Calculations on MoO2Cl2 adsorbed on a full inhibitor layer of octylphosphonic acid (bound by OctPO3H2 → PC8H18O3* + ½ H2; 5.0 per nm²) on clean TiN (100) facet (1.78 nm² cell) with transition-state theory on r2SCAN+rVV10 (remark: not checked against measurements; with estimated vibrations) yield a log10(k_des/s⁻¹) for molecular desorption at 250 °C of 12.2. Calculations on trihydrido(trimethylamine)aluminium adsorbed on a full inhibitor layer of (dimethylamino)trimethylsilane (bound by SiMe3(NMe2) + H* → SiC3H9* + C2H7N; 2.8 per nm²) on amorphous SiO2 with 4.1 OH per 100 Å² of surface (1.45 nm² cell) with transition-state theory on HSE06-D3(BJ)//r2SCAN+rVV10 (remark: not checked against measurements; one patch of a glass that a learned potential made; the slab has a lower form; with estimated vibrations) yield a log10(k_des/s⁻¹) for molecular desorption at 150 °C of 12.0 and a log10(k_des/s⁻¹) for molecular desorption at 250 °C of 12.9. With transition-state theory on rev-vdW-DF2//r2SCAN+rVV10, we obtain for H2 adsorbed on Si(100)-(2×1), with one H on each dimer atom, carrying the product of Si-H* + Ru(cymene)(chd) → Si-Ru(cymene)(chd·H)* (1.18 nm² cell) (remark: not checked against measurements; the precursor's own reaction is doubtful) a log10(k_des/s⁻¹) for molecular desorption at 150 °C of 12.0, a log10(k_des/s⁻¹) for molecular desorption at 250 °C of 12.0, a log10(k_des/s⁻¹) for molecular desorption at 350 °C of 12.0 and a log10(k_des/s⁻¹) for molecular desorption at 450 °C of 12.0. Calculations on H2O adsorbed on a full inhibitor layer of butyl(dimethylamino)dimethylsilane (bound by SiMe2(nBu)(NMe2) → SiC8H20N* + ½ H2; 1.9 per nm²) on clean (0001) facet of Ru (1.57 nm² cell) with transition-state theory on optB88-vdW//r2SCAN+rVV10 (remark: r2SCAN+rVV10 missed its lab check on layers' densities and losses) yield a log10(k_des/s⁻¹) for molecular desorption at 150 °C of 12.9. With transition-state theory on optB88-vdW//r2SCAN+rVV10, we obtain for SiH3Cl adsorbed on Si0.5Ge0.5(100)-(2×1):H (1 H per dimer atom) (1.22 nm² cell) (remark: not checked against measurements; one random arrangement of the alloy) a log10(k_des/s⁻¹) for molecular desorption at 150 °C of 12.3 and a log10(k_des/s⁻¹) for molecular desorption at 250 °C of 12.9. With transition-state theory on rev-vdW-DF2//r2SCAN+rVV10, we obtain for H2 adsorbed on Cu2O(100) with 5.6 bridging OH per nm² (a model of copper's native oxide), carrying the product of O-H* + MoO2(acac)2 → O-MoO2(acac)* + Hacac (1.43 nm² cell) (remark: not checked against measurements; the precursor's own reaction is doubtful) a log10(k_des/s⁻¹) for molecular desorption at 450 °C of 13.2. Calculations on tetrakis(dimethylamido)hafnium adsorbed on a full inhibitor layer of butanethiol (bound by BuSH + OH* → C4H9S* + H2O; 5.8 per nm²), less one molecule per cell, on OH-terminated hexagonal La2O3(0001) at a coverage of 10.0 OH nm⁻² (1.20 nm² cell) with transition-state theory on ωB97M-V//r2SCAN+rVV10 (remark: not checked against measurements; the slab has a lower form; the surface has many forms, and lower ones may exist; with estimated vibrations) yield a log10(k_des/s⁻¹) for molecular desorption at 150 °C of 9.9, a log10(k_des/s⁻¹) for molecular desorption at 250 °C of 11.7 and a log10(k_des/s⁻¹) for molecular desorption at 350 °C of 12.8. With transition-state theory on optB88-vdW//r2SCAN+rVV10, we obtain for (cyclopentadienyl)tris(dimethylamido)hafnium adsorbed on a full inhibitor layer of butyltrihydroxysilane (bound by Si(nBu)(OH)3 → SiC4H11O3* + ½ H2; 5.4 per nm²), less one molecule per cell, on clean (111) facet of Cu (1.48 nm² cell) (remark: not checked against measurements; the reference layer relaxed to a lower form; with estimated vibrations) a log10(k_des/s⁻¹) for molecular desorption at 150 °C of 11.2 and a log10(k_des/s⁻¹) for molecular desorption at 250 °C of 12.7. With transition-state theory on rev-vdW-DF2//r2SCAN+rVV10, we obtain for H2 adsorbed on β-Si3N4(0001) with 6.0 OH and 6.0 NH per nm², carrying the product of O-H* + Ru(acac)2(CO)2 → O-Ru(acac)(CO)2* + Hacac (1.50 nm² cell) (remark: not checked against measurements; the precursor's own reaction is doubtful; the slab has a lower form) a log10(k_des/s⁻¹) for molecular desorption at 150 °C of 12.9. With transition-state theory on optB88-vdW//r2SCAN+rVV10, we obtain for MoCl5 adsorbed on a full inhibitor layer of benzoic acid (bound by PhCOOH + OH* → C7H5O2* + H2O; 4.5 per nm²) on amorphous Al2O3 with 7.2 OH per 100 Å² of surface (1.11 nm² cell) (remark: not checked against measurements; one patch of a glass that a learned potential made; the slab has a lower form; with estimated vibrations) a log10(k_des/s⁻¹) for molecular desorption at 250 °C of 11.3, a log10(k_des/s⁻¹) for molecular desorption at 400 °C of 12.5 and a log10(k_des/s⁻¹) for molecular desorption at 550 °C of 13.2. Calculations on HfCl4 adsorbed on a full inhibitor layer of (dimethylamino)trimethylsilane (bound by SiMe3(NMe2) + H* → SiC3H9* + C2H7N; 3.1 per nm²) on OH-terminated monoclinic HfO2(-111) (2.3 terminal and 2.3 bridging OH nm⁻²) (1.31 nm² cell) with transition-state theory on optB88-vdW//r2SCAN+rVV10 (remark: not checked against measurements; with estimated vibrations) yield a log10(k_des/s⁻¹) for molecular desorption at 150 °C of 12.6. Calculations on H2 adsorbed on a full inhibitor layer of acetylacetone (enol) (bound by Hacac → C5H7O2* + ½ H2; 2.7 per nm²) on clean (0001) facet of Co (1.47 nm² cell) with transition-state theory on r2SCAN+rVV10 (remark: this method missed its lab check on layers' densities and losses) yield a log10(k_des/s⁻¹) for molecular desorption at 450 °C of 13.2. Calculations on MoO2Cl2 adsorbed on a full inhibitor layer of bis(dimethylamino)dimethylsilane (bound by SiMe2(NMe2)2 + H* → SiC4H12N* + C2H7N; 2.0 per nm²) on a-MoO3 surface (4.1 OH nm⁻²) representing the native oxide of molybdenum (1.46 nm² cell) with transition-state theory on rev-vdW-DF2//r2SCAN+rVV10 (remark: not checked against measurements; one patch of a glass that a learned potential made; with estimated vibrations) yield a log10(k_des/s⁻¹) for molecular desorption at 250 °C of 12.5. With transition-state theory on optB88-vdW//r2SCAN+rVV10, we obtain for bis(ethylcyclopentadienyl)ruthenium adsorbed on a full inhibitor layer of butanethiol (bound by BuSH → C4H9S* + ½ H2; 6.1 per nm²), less one molecule per cell, on bare W(110) (1.48 nm² cell) (remark: not checked against measurements; the reference layer relaxed to a lower form; with estimated vibrations) a log10(k_des/s⁻¹) for molecular desorption at 150 °C of 10.1, a log10(k_des/s⁻¹) for molecular desorption at 250 °C of 11.7 and a log10(k_des/s⁻¹) for molecular desorption at 350 °C of 12.7. Calculations on bis(ethylcyclopentadienyl)ruthenium adsorbed on a full inhibitor layer of butanethiol (bound by BuSH → C4H9S* + ½ H2; 5.0 per nm²), less one molecule per cell, on Mo(110)-(2×1)-O (0.5 ML, threefold hollow sites) (1.82 nm² cell) with transition-state theory on r2SCAN+rVV10 (remark: not checked against measurements; a better pose may have been missed; the reference layer relaxed to a lower form; with estimated vibrations) yield a log10(k_des/s⁻¹) for molecular desorption at 150 °C of 11.9. With transition-state theory on rev-vdW-DF2//r2SCAN+rVV10, we obtain for tetrakis(dimethylamido)hafnium adsorbed on a full inhibitor layer of aniline (bound by aniline → C6H6N* + H*; 3.6 per nm²) on bare CoSi2(111) with the surface stacking sequence Si/Co/Si (1.10 nm² cell) (remark: not checked against measurements; with estimated vibrations) a log10(k_des/s⁻¹) for molecular desorption at 150 °C of 12.7. With transition-state theory on rev-vdW-DF2//r2SCAN+rVV10, we obtain for tetrakis(dimethylamido)hafnium adsorbed on a full inhibitor layer of 3-hexyne (bound by hexyne → C6H9* + ½ H2; 3.2 per nm²) on distorted bare cubic TaN(100) surface (1.54 nm² cell) (remark: not checked against measurements; its electronic state is in doubt; the ideal slab's distortion is peculiar to this cell; with estimated vibrations) a log10(k_des/s⁻¹) for molecular desorption at 150 °C of 12.2. Calculations on H2 adsorbed on hydroxylated monoclinic ZrO2(-111), with 4.5 bridging OH per nm², carrying the product of Mo(C6H6)2 → Mo(C6H6)* + C6H6 (1.33 nm² cell) with transition-state theory on rev-vdW-DF2//r2SCAN+rVV10 (remark: not checked against measurements; the precursor's own reaction is doubtful) yield a log10(k_des/s⁻¹) for molecular desorption at 350 °C of 13.1 and a log10(k_des/s⁻¹) for molecular desorption at 450 °C of 13.1. With transition-state theory on r2SCAN+rVV10, we obtain for tricarbonyl(trimethylenemethane)ruthenium adsorbed on a full inhibitor layer of butylphosphonic acid (bound by BuPO3H2 + OH* → PC4H10O3* + H2O; 4.7 per nm²) on amorphous Ta2O5 with 4.7 OH per 100 Å² of surface (1.27 nm² cell) (remark: not checked against measurements; one patch of a glass that a learned potential made; the slab has a lower form; with estimated vibrations) a log10(k_des/s⁻¹) for molecular desorption at 150 °C of 12.4.